Simulation summary

The band of the bend of SiH bonded to three Si (4 modes per cell) at the reacting site after the step Si-H* + Hf(NEtMe)4 → Si-Hf(NEtMe)3* + HNEtMe on Si(100)-(2×1), with one H on each dimer atom (1.2 nm² cell) was studied in r2SCAN+rVV10 (remark: the product may have lower forms), where its position of the band's lowest-lying mode in the harmonic approximation equals 612 cm^-1 and its harmonic wavenumber of the highest mode in the band equals 632 cm^-1. Within r2SCAN+rVV10, the band of the bend of CH bonded to two C and Ru (mixed with the skeletal bend at CH bonded to two C and Ru; the 5th highest in wavenumber of 5 such; 6 modes per cell) at the reacting site after the step O-H* + Ru(EtCp)(dmpd) → O-Ru(EtCp)* + Hdmpd (dmpd = 2,4-dimethylpentadienyl) on OH-terminated α-cristobalite SiO2(101) with 4.9 single Si-OH groups per nm² (in-plane cell area of 1.6 nm²) (remark: such values missed their lab check in r2SCAN+rVV10; the product may have lower forms) is found to have a position of the band's lowest-lying mode in the harmonic approximation of 823 cm^-1 and a harmonic wavenumber of the highest mode in the band of 909 cm^-1.